First-principles data

| compound | symmetry | method | remark | formation energy per atom [eV atom⁻¹] | measured |
|---|---|---|---|---|---|
| gallium sulfide (GaS) | No. 186 | PBE+D3 | doubtful: it includes the strain energy of another functional's geometry | -0.72 | GaS (P63/mmc): formation enthalpy -194.1 kJ/mol (298 K) |
| lead titanium tin oxide (Pb2TiSnO6) | No. 123 | DFT (PBE) | - | -1.79 | - |
| Tb2MnSb2 | Cmcm | DFT (PBE) | - | -0.71 | - |
| manganese bismuth telluride (MnBiTe3) | No. 12 | rev-vdW-DF2 | - | -0.09 | - |
| Pb2SnNb3O9 | P4/mmm | DFT (PBE) | doubtful: it includes the strain energy of another functional's geometry | -2.09 | - |
| MnNiC2O6 | No. 148 | DFT (PBE) | - | -1.31 | - |
| 21R-SiC | No. 160 | PET-OMat-S (machine-learned potential) | - | -0.26 | SiC (β, F-43m): formation enthalpy -65 kJ/mol, or -0.337 eV/atom (298.15 K) |
| Al6NP3Sb2 | No. 156 | DFT (PBE) | - | -0.31 | - |